Calculated properties

Calculations on NiCN2 [Cmcm, no. 63] with r²SCAN yield a largest atomic spin magnetic moment of 1.519 μB. Calculations on FeO2 [P42nm] with r²SCAN yield a largest atomic spin magnetic moment of 1.713 μB.